We ran MS-B86bl on ordered Al$_{0.5}$In$_{0.5}$Se (#123) (1/1 superlattice) and found that its DOS within ~0.4 eV of E$_F$ is 0.432 states/eV per atom. We ran DFT (r2SCAN) on Fe$_4$MnCoPt$_2$ (#187) (1/1 superlattice) and found that its DOS within ~0.4 eV of E$_F$ is 0.758 states/eV per atom, its spin polarization around the Fermi energy is -58.43 % and its largest atomic spin magnetic moment is 3.635 Bohr magnetons. We ran HSEsol on TiMgGa (P63/mmc) and found that its DOS within ~0.4 eV of E$_F$ is 0.371 states/eV per atom. We ran DFT-PBEsol on PdAg$_4$ (#71) and found that its DOS within ~0.4 eV of E$_F$ is 0.314 states/eV per atom. When D022 NbAl3 (I4/mmm) is calculated with SCAN+rVV10, the DOS within ~0.4 eV of E$_F$ is 0.164 states/eV per atom. We ran DFT (r2SCAN) on LaZr$_2$Pd$_2$ (#139) and found that its DOS within ~0.4 eV of E$_F$ is 0.819 states/eV per atom. When CoNi$_3$Se$_2$S$_2$ (#111) (2/2 superlattice) is calculated with MGGAC, the DOS within ~0.4 eV of E$_F$ is 0.633 states/eV per atom, the spin polarization around the Fermi energy is 36.06 % and the largest atomic spin magnetic moment is 1.800 Bohr magnetons. When MgLaGa$_4$ (#216) is calculated with DFT-PBEsol, the DOS within ~0.4 eV of E$_F$ is 0.694 states/eV per atom and the Γ-point frequency of the computational cell's topmost phonon branch is 215.9 cm-1.